Computed values

When AgAlS2 (chalcopyrite, I-42d) is measured, the refractive index is 2.3. AgAlS2 (Pna21) was studied in DFT (r2SCAN), where its lowest zone-center optical phonon frequency (negative if imaginary) equals 36.40 1/cm, its average electronic part of the relative permittivity equals 5.223 and its mean long-wavelength refractive index equals 2.285.
Within PET-OMAD-S (machine-learned potential), CuMo6Pt (Pm-3) is found to have a G_Hill of 103.4 GPa, a Hill Young's modulus E_H of 272.6 GPa, an elastic constant C11 of 450.4 GPa, an elastic constant C12 of 150.3 GPa, an elastic constant C44 of 80.21 GPa and a Poisson's ratio (Voigt–Reuss–Hill average) of 0.319.
Within DFT (r2SCAN), Nb2Se5 (C2/m) (remark: doubtful: it relaxed to a cell whose proportions differ from the given one's by over 8%) is found to have a lowest zone-center optical phonon frequency (negative if imaginary) of 17.83 1/cm.
Within DFT (LDA), AuCuSn (I4/mmm) is found to have a V/N of 17.3 Å³/atom.
ordered MgSe0.5Te0.5 (P3m1) was studied in hybrid DFT (HSE06), where its theoretical E_g (direct) equals 2.626 eV.
Within hybrid DFT (HSE06), sinoite (N2OSi2) (-1.5% uniaxial strain along [001], other dimensions held) is found to have a theoretical E_gap of 6.70 eV.
Within PET-MAD-S 1.6 (machine-learned potential), ordered Ge0.5Sn0.5S0.5Se0.5 (R-3m) is found to have an elastic constant C44 of 48.43 GPa, a Poisson's ratio (Voigt–Reuss–Hill average) of 0.259, a polycrystalline longitudinal sound velocity of 4.305 km s⁻¹, a polycrystalline shear wave velocity of 2.455 km s⁻¹ and a θ_D from elastic constants of 283.4 K.
Within DFT (LDA), MoSiV2 (P42/mmc) is found to have a density of states within about 0.2 eV of the Fermi energy of 0.711 states/eV per atom.